compound & space group & theory & imaginary part of the interband dielectric function at 0.5 eV & imaginary part of the interband dielectric function at 0.75 eV & imaginary part of the interband dielectric function at 1 eV & imaginary part of the interband dielectric function at 1.25 eV & imaginary part of the interband dielectric function at 1.5 eV & imaginary part of the interband dielectric function at 2 eV \\
\hline
La$_{5}$As$_{4}$Te & Immm & r²SCAN+rVV10 & 3.0 & 0.73 & 0.31 & 0.29 & 2.0 & 7.9 \\